When In on Hf's site next to N on O's site in monoclinic HfO2 (space group P21/c) (charge +1, spin 1/2, on the O site with 3 Hf at a mean 2.08 Å, about C1 symmetry, nucleus: Hf with 7 O at 2.05 to 2.27 Å, 3.08 Å from the atom with the most spin) is calculated with HSE06 (remark: the isotropic part lacks core polarization), the ¹⁷⁷Hf A-tensor eigenvalue of smallest magnitude is 14.9 MHz, the ¹⁷⁷Hf A-tensor eigenvalue of intermediate magnitude is 15.0 MHz and the principal component of A(¹⁷⁷Hf) with the largest absolute value is 19.4 MHz.